ordered In0.2Al0.8N (space group Imm2)
functional: r²SCAN
remark: doubtful
reciprocal of the direction-averaged inverse hole effective mass: 1.111 m_0

Al2CO (space group R-3m)
functional: SCAN+rVV10
reciprocal of the direction-averaged inverse hole effective mass: 0.620 m_0

LiScPtSi (space group F-43m)
functional: SCAN
reciprocal of the direction-averaged inverse hole effective mass: 0.335 m_0

ordered Mg0.4Hg0.4Zn0.2S (space group Cm)
functional: r²SCAN+D3(BJ)-ATM
remark: doubtful
reciprocal of the direction-averaged inverse hole effective mass: 0.482 m_0